Crystal; System; Method; Remark; Result
an N dangling bond (backed by two Si) near the interface of nitrided SiO2 on Si(110); 0.3 Å into the amorphous SiO2 from interface 2, total charge 0, reaction: N• + H2 → N-H + H; HISS; "one path at one site in one model; the released atom ends up bonded, not free; not checked against measurements"; "forward barrier height 0.54 eV; activation energy of the reverse reaction 1.68 eV; total-energy change from initial to final state -1.13 eV"
•Si≡O_3 centre near the polar-face 4H-SiC/SiO2 interface; 4.6 Å into the amorphous SiO2 from interface 1, the Si face, (0001), of 4H-SiC against SiO2, total charge 0, reaction: Si-H + HCl → Si-Cl + H2; HISS; "one path at one site in one model; an end point may not be fully relaxed; not checked against measurements"; forward barrier height 1.82 eV